Task: estimate the ωB97M-V/SMD//B3LYP-D4 with no outer waters result for [TiCl(H2O)5]³⁺(aq) (singlet state, octahedral geometry).
Answer: Wiberg bond order from Ti to Cl 1.22, lowest Wiberg bond order from Ti to water 0.44 and highest Wiberg bond order from Ti to water 0.56